Computed values

[r2SCAN meta-GGA] TiSiSb [P4/nmm, #129]: average DOS within approximately ±0.2 eV of the Fermi level = 0.428 states/eV per atom
[r2SCAN+SOC] PtCuAl4 [C2/m], (001) surface, 21.1 Å film: average DOS within approximately ±0.2 eV of the Fermi level = 0.353 states/eV per atom